Calculated properties

Task: estimate the r2SCAN+rVV10 result for SbAsSe₃ (P2₁/m).
Answer: layer electron affinity 4.38 eV, layer thickness between outermost nuclei 4.51 Å, layer spacing in the crystal 6.01 Å and shortest contact between layers 3.58 Å

Task: estimate the r2SCAN+rVV10 result for calcium iodide (P-3m1).
Answer: layer electron affinity 2.71 eV, layer thickness between outermost nuclei 3.55 Å, layer strain when freed 0.0 %, layer spacing in the crystal 6.97 Å and shortest contact between layers 4.29 Å

Q: What does r2SCAN+rVV10 give for Cd₂ZrF₈·6H₂O (C2/c)?
A: The layer electron affinity is 1.60 eV, the layer thickness between outermost nuclei is 6.56 Å, the layer spacing in the crystal is 5.86 Å and the shortest contact between layers is 1.64 Å.

Q: What does r2SCAN+rVV10 give for ScGaBr₄ (C2/m)?
A: The layer electron affinity is 4.45 eV, the layer thickness between outermost nuclei is 3.08 Å, the layer spacing in the crystal is 6.08 Å and the shortest contact between layers is 3.74 Å.

Task: estimate the r2SCAN+rVV10 result for Pd2CrO6 (P-1).
Answer: layer electron affinity 7.51 eV, layer net moment 2 μB per formula unit, layer thickness between outermost nuclei 1.99 Å, layer spacing in the crystal 4.31 Å and shortest contact between layers 2.88 Å

Q: What does r2SCAN+U+rVV10 give for NiPtCl6 (P-31c)?
A: The layer electron affinity is 5.32 eV, the layer net moment is 2 μB per formula unit, the layer thickness between outermost nuclei is 2.67 Å, the layer strain when freed is 0.0 %, the layer spacing in the crystal is 5.67 Å and the shortest contact between layers is 3.60 Å.

Q: What does r2SCAN+rVV10 give for C₃₂H₂₈Co₃N₆O₁₀ (P-1)?
A: The layer electron affinity is 2.28 eV, the layer net moment is 3 μB per formula unit, the layer thickness between outermost nuclei is 10.13 Å, the layer spacing in the crystal is 10.13 Å and the shortest contact between layers is 1.73 Å.

Task: estimate the r2SCAN+rVV10 result for CmSI (R-3m).
Answer: layer electron affinity 3.87 eV, layer thickness between outermost nuclei 7.59 Å, layer strain when freed 0.0 %, layer spacing in the crystal 10.90 Å and shortest contact between layers 4.23 Å